DFT-PBEsol run on FeCoGaSi (F-43m), (110) surface, 7.9 Å film finished: density of states N(E) averaged over approximately EF ± 0.2 eV = 0.736 states/eV per atom
DFT-PBEsol run on La-Rh compound La₂Rh, (11-20) thin film, thickness ≈ 8 Å, Ce substituted for the outermost La finished: density of states N(E) averaged over approximately EF ± 0.2 eV = 3.147 states/eV per atom, spin polarisation of the electronic states near the Fermi level = 60.44 %, maximum site-projected spin moment = 0.861 Bohr magnetons
DFT-PBEsol run on Zr3C2O (C2/m), (010) surface, 4.9 Å film finished: density of states N(E) averaged over approximately EF ± 0.2 eV = 0.309 states/eV per atom
DFT (LDA) run on TlSe-type In₀.₅Ga₀.₅Se(100) (I4/mcm), 8.1 Å thick layer finished: density of states N(E) averaged over approximately EF ± 0.2 eV = 0.191 states/eV per atom
hybrid DFT (HSE06) run on tantalum niobium carbide (TaNb₂C₂) (R-3m), (11-20) slab, 7.8 Å thick layer finished: density of states N(E) averaged over approximately EF ± 0.2 eV = 0.480 states/eV per atom
DFT (LDA) run on GeSi₆C(11-20) (R3m), 7.4 Å thick layer finished: density of states N(E) averaged over approximately EF ± 0.2 eV = 0.236 states/eV per atom
DFT (LDA) run on MoSi₃C₄(010) (Cm), 4.6 Å thick layer finished: density of states N(E) averaged over approximately EF ± 0.2 eV = 0.218 states/eV per atom
BEEF-vdW run on nickel zirconium germanide (Ni₂ZrGe₂) (I4/mmm) finished: density of states N(E) averaged over approximately EF ± 0.2 eV = 0.598 states/eV per atom